Computed values

With ωB97M-V//ωB97X-D3(BJ), we obtain for gaseous ZnEt2(NCMe) (name: (acetonitrile)diethylzinc) (remark: not checked against measurements; the ion is at best metastable; a dipole-bound anion wouldn't show in this basis) an EA_adiab of -0.07 eV.

Calculations on gaseous CF2=CH (name: 2,2-difluorovinyl radical) with ωB97M-V//ωB97X-D3(BJ) yield an EA_adiab of 1.95 eV.

With B2GP-PLYP-D3(BJ)//ωB97X-D3(BJ), we obtain for gaseous SiF2ClI (name: chlorodifluoroiodosilane) (remark: not checked against measurements) an EA_adiab of 0.94 eV and a vertical detachment energy of the anion of 2.70 eV.

Calculations on gaseous WOCl (name: chlorooxotungsten) with ωB97M-V//ωB97X-D3(BJ) (remark: not checked against measurements; a ground state's spin is unsure) yield an EA_adiab of 1.97 eV and a vertical detachment energy of the anion of 2.11 eV.

Calculations on gaseous RuCpH(CO)2 (name: dicarbonyl(cyclopentadienyl)hydridoruthenium) with B2GP-PLYP-D3(BJ)//ωB97X-D3(BJ) (remark: not checked against measurements; the ion is at best metastable; a dipole-bound anion wouldn't show in this basis) yield an EA_adiab of 0.15 eV.

Calculations on gaseous Ni(CO)2(PH3) (name: dicarbonyl(phosphine)nickel) with ωB97M-V//ωB97X-D3(BJ) (remark: not checked against measurements) yield an EA_adiab of 0.42 eV and a vertical detachment energy of the anion of 0.55 eV.

With CCSD(T)//ωB97X-D3(BJ), we obtain for gaseous GaMe2(NMe2) (name: (dimethylamido)dimethylgallium) (remark: not checked against measurements; the ion is at best metastable) an EA_adiab of -0.18 eV and a vertical detachment energy of the anion of 0.62 eV.

Calculations on gaseous GaH3(thf) (name: trihydrido(tetrahydrofuran)gallium) with B2GP-PLYP-D3(BJ)//ωB97X-D3(BJ) (remark: not checked against measurements; the ion is at best metastable; a dipole-bound anion wouldn't show in this basis) yield an adiabatic EA with the anion optimized to a complex of weakly interacting fragments of -0.27 eV.

Calculations on gaseous TiMeF2 (name: difluoro(methyl)titanium) with CCSD(T)//ωB97X-D3(BJ) (remark: not checked against measurements; a ground state's spin is unsure) yield an EA_adiab of 0.80 eV and a vertical detachment energy of the anion of 1.14 eV.

With CCSD(T)//ωB97X-D3(BJ), we obtain for gaseous BrCN (name: cyanogen bromide) (remark: not checked against measurements) an EA_adiab of 1.32 eV and a vertical detachment energy of the anion of 3.49 eV.

Calculations on gaseous SiMeCl (name: chloro(methyl)silicon) with CCSD(T)//ωB97X-D3(BJ) yield an EA_adiab of 0.83 eV.

With r2SCAN-D4//ωB97X-D3(BJ), we obtain for gaseous MoCp2(NH2)2 (name: diamidobis(cyclopentadienyl)molybdenum) (remark: not checked against measurements; a ground state's spin is unsure) an EA_adiab of 0.48 eV and a vertical detachment energy of the anion of 0.99 eV.

Calculations on gaseous C7H4F3 (SMILES FC(F)(F)c1cc[c]cc1) with ωB97M-V//ωB97X-D3(BJ) (remark: not checked against measurements) yield an EA_adiab of 1.64 eV.

Calculations on gaseous SeOF2 (name: difluorooxoselenium) with ωB97M-V//ωB97X-D3(BJ) yield an EA_adiab of 2.00 eV.

Calculations on gaseous ZnEt2(PMe3) (name: diethyl(trimethylphosphine)zinc) with PBE0-D3(BJ)//ωB97X-D3(BJ) (remark: not checked against measurements; the ion is at best metastable; a dipole-bound anion wouldn't show in this basis) yield an adiabatic EA with the anion optimized to a complex of weakly interacting fragments of -0.55 eV.

With r2SCAN-D4//ωB97X-D3(BJ), we obtain for gaseous MoMe2 (name: dimethylmolybdenum) (remark: not checked against measurements; a ground state's spin is unsure) an EA_adiab of 0.36 eV.

Calculations on gaseous SeCl4 (name: selenium tetrachloride) with CCSD(T)//ωB97X-D3(BJ) yield an EA_adiab of 3.57 eV.

Calculations on gaseous CH3Si(O)(CH3)OSi(CH3)3 with ωB97M-V//ωB97X-D3(BJ) (remark: not checked against measurements) yield an EA_adiab of 3.26 eV.

With CCSD(T)//ωB97X-D3(BJ), we obtain for gaseous SiCl3I (name: trichloroiodosilane) (remark: not checked against measurements) an EA_adiab of 1.11 eV and a vertical detachment energy of the anion of 2.65 eV.

With PBE0-D3(BJ)//ωB97X-D3(BJ), we obtain for gaseous BH (name: boron monohydride) (remark: not checked against measurements; more diffuse functions might bind the anion more) an EA_adiab of 0.38 eV and a vertical detachment energy of the anion of 0.37 eV.

With B2GP-PLYP-D3(BJ)//ωB97X-D3(BJ), we obtain for gaseous AlCl (name: aluminium monochloride) (remark: not checked against measurements; more diffuse functions might bind the anion more) an EA_adiab of 0.09 eV and a vertical detachment energy of the anion of 0.17 eV.

With r2SCAN-D4//ωB97X-D3(BJ), we obtain for gaseous Mo(acac)2 (name: bis(acetylacetonato)molybdenum) (remark: not checked against measurements; a ground state's spin is unsure) an AEA with rearrangement upon electron attachment of 0.71 eV and a VDE (rearranged anion) of 1.48 eV.

Calculations on gaseous HfF3(AsH3) (name: (arsine)trifluorohafnium) with ωB97M-V//ωB97X-D3(BJ) (remark: not checked against measurements) yield an adiabatic EA with the anion optimized to a complex of weakly interacting fragments of 1.15 eV.

With CCSD(T)//ωB97X-D3(BJ), we obtain for gaseous AlH2Et (name: ethyldihydridoaluminium) (remark: not checked against measurements) an EA_adiab of 0.24 eV and a vertical detachment energy of the anion of 0.88 eV.

Calculations on gaseous Ir(SiH3)(CO) (name: carbonyl(silyl)iridium) with B2GP-PLYP-D3(BJ)//ωB97X-D3(BJ) (remark: not checked against measurements; includes a large, rough spin-orbit shift) yield an EA_adiab of 1.93 eV.

Calculations on gaseous Si3H8 (name: trisilane) with PBE0-D3(BJ)//ωB97X-D3(BJ) (remark: not checked against measurements; the ion is at best metastable) yield an EA_adiab of 0.00 eV and a vertical detachment energy of the anion of 0.95 eV.

Calculations on gaseous C6H2F3 (SMILES Fc1[c]c(F)cc(F)c1) with ωB97M-V//ωB97X-D3(BJ) (remark: not checked against measurements) yield an EA_adiab of 2.67 eV.

Calculations on gaseous C4F10 (name: decafluorobutane) with ωB97M-V//ωB97X-D3(BJ) (remark: not checked against measurements) yield an adiabatic electron affinity (anion optimises to a greatly stretched structure) of 0.03 eV and a VDE (anion optimizes to a highly stretched structure) of 3.13 eV.

Calculations on gaseous InH2(SMe2) (name: (dimethyl sulfide)dihydridoindium) with ωB97M-V//ωB97X-D3(BJ) (remark: not checked against measurements) yield an EA_adiab of 1.10 eV.

Calculations on gaseous SiH2(NMe3) (name: dihydrido(trimethylamine)silicon) with B2GP-PLYP-D3(BJ)//ωB97X-D3(BJ) (remark: not checked against measurements; the ion is at best metastable; a dipole-bound anion wouldn't show in this basis) yield an adiabatic EA with the anion optimized to a complex of weakly interacting fragments of -0.23 eV.

Calculations on gaseous SiH2ClBr (name: bromochlorosilane) with PBE0-D3(BJ)//ωB97X-D3(BJ) (remark: not checked against measurements) yield an EA_adiab of 0.62 eV and a vertical detachment energy of the anion of 2.63 eV.

With ωB97M-V//ωB97X-D3(BJ), we obtain for gaseous InF2(SMe2) (name: (dimethyl sulfide)difluoroindium) (remark: not checked against measurements) an EA_adiab of 2.62 eV.